Simulation summary

crystal & system & method & remark & q(EF = E_VBM), GaN [e] & stable charge q at the GaN conduction-band edge Fermi level position [e] \\
\hline
O vacancy close to the GaN(0001)/Al₂SiO₅ interface & 2.5 Å into a-Al₂SiO₅, interface 2 = N-face (0001̄) GaN in contact with Al₂SiO₅, site bonded to 1 Al + 1 Si & HISS & one site in one model; shallow levels aren't counted; a nearby site is lower; a lower state of another sort isn't counted; a lower structure may be missing & 2 & 0.00 \\
Ga_Si substitutional defect near the SiO₂/GaN interface, polar-face model & SiO₂/GaN interface #2 (N-polar, (0001̄)), 1.3 Å on the amorphous SiO₂ side, bonded to 1N+3O & TASK & one site in one model; shallow levels aren't counted & 1 & -1 \\